1. Ag2MoO4 (P-1): r²SCAN magnetic moment 0.00 μB/atom
2. Sn₃Ba (P6₃/mmc): r²SCAN magnetic moment 0.00 μB/atom
3. Ti₄C₃ (C2/m): PBEsol magnetic moment 0.00 μB/atom
4. In₁₇AuSe₂₇ (P1): r2SCAN+rVV10 magnetic moment 0.00 μB/atom
5. ZnMg₄O₅ (I4/m): r2SCAN+rVV10 magnetic moment 0.00 μB/atom
6. AlGa₃O₆ (R3̄): HSE06 magnetic moment 0.00 μB/atom
7. IrNi₃Si₄ (Pm): r²SCAN magnetic moment 0.00 μB/atom
8. VTiI₆ (P3̄1m): r²SCAN magnetic moment 0.00 μB/atom
9. FeMg₄O₅ (C2/m): r2SCAN+U magnetic moment 0.00 μB/atom
10. In₈Bi₈CaSr₇Ba₈O₄₈ (P1): B3LYP magnetic moment 0.00 μB/atom
11. AlNdSrO₄ (I4mm): HSE06 (remark: 4f moments left out) magnetic moment 0.00 μB/atom
12. Al₃Ir (P6₃/mmc): r²SCAN magnetic moment 0.00 μB/atom
13. Ni₂MgO₄ (I4₁/amd): r2SCAN+U magnetic moment 0.29 μB/atom
14. BiTeBr (bismuth telluride bromide) (P3m1): HSE06+D3 magnetic moment 0.00 μB/atom
15. Ba4SnS5 (I4): r2SCAN+rVV10 magnetic moment 0.00 μB/atom
16. Ba₄GeSiS₈ (Pmc2₁): r²SCAN magnetic moment 0.00 μB/atom